Simulation summary

Q: What does HSE06 on r2SCAN geometries give for an In atom (with a share of the trapped electrons; neighbours O at 2.17 and 2.22 Å; nearest metal Zn at 3.21 Å; 3.54 Å from the defect) at interstitial H (charge -1; as a hydroxyl; nearest metals Ga at 2.4 Å, Ga at 2.5 Å, Zn at 2.5 Å, Zn at 3.2 Å and In at 3.4 Å) in low-density non-crystalline InGaZnO4 (mass density 4.75 g/cm³) (remark: such values missed their lab check, which had only other elements; a learned potential made the glass; metals trap two of the electrons, and in HSE06 such forms are almost never as stable as charge +1; includes a lasting rearrangement of the glass)?
A: The ¹¹⁵In NMR quadrupolar coupling parameter C_Q is -421 MHz and the quadrupolar asymmetry is 0.86.